DFT results

C3 Ge3 Nb4 Ti2 (C2/c, monoclinic) by r2SCAN → Ti-3d N(EF) per eV per Ti atom 0.86, Nb-4d N(EF) per eV per Nb atom 0.72, Ge-4s N(EF) per eV per Ge atom 0.025, Ge-4p N(EF) per eV per Ge atom 0.27, C-2p N(EF) per eV per C atom 0.071
Cd3 Er1 (Cmcm, orthorhombic) by r2SCAN → Er-5d N(EF) per eV per Er atom 0.95, Cd-4d N(EF) per eV per Cd atom 0.009
Ba1 Ca1 Ni1 Sr2 (P4/mmm, tetragonal) by r2SCAN → Ba-5d N(EF) per eV per Ba atom 0.87, Sr-4d N(EF) per eV per Sr atom 0.57, Ca-3d N(EF) per eV per Ca atom 0.32, Ni-3d N(EF) per eV per Ni atom 0.23
Pd1 Sc1 Se3 Sr1 (Cmcm, orthorhombic) by r2SCAN → Sr-4d N(EF) per eV per Sr atom 0.12, Pd-4d N(EF) per eV per Pd atom 1.17, Sc-3d N(EF) per eV per Sc atom 0.22, Se-4p N(EF) per eV per Se atom 0.53
Co2 La5 Sn1 (I4/mcm, tetragonal) by r2SCAN → La-5d N(EF) per eV per La atom 0.57, La-4f N(EF) per eV per La atom 0.075, Co-3d N(EF) per eV per Co atom 0.39, Sn-5s N(EF) per eV per Sn atom 0.026, Sn-5p N(EF) per eV per Sn atom 0.24
Sc2AuGa (P4/mmm) by r2SCAN → Sc-3d N(EF) per eV per Sc atom 0.85, Au-5d N(EF) per eV per Au atom 0.18, Ga-4s N(EF) per eV per Ga atom 0.032, Ga-4p N(EF) per eV per Ga atom 0.46
Ca3Ni6Sb5 (Pmmn) by r2SCAN → Ca-3d N(EF) per eV per Ca atom 0.32, Ni-3d N(EF) per eV per Ni atom 0.72, Sb-5s N(EF) per eV per Sb atom 0.026, Sb-5p N(EF) per eV per Sb atom 0.45
La4 Pt1 Rh1 (C2/c, monoclinic) by r2SCAN → La-5d N(EF) per eV per La atom 1.10, La-4f N(EF) per eV per La atom 0.10, Rh-4d N(EF) per eV per Rh atom 0.18, Pt-5d N(EF) per eV per Pt atom 0.098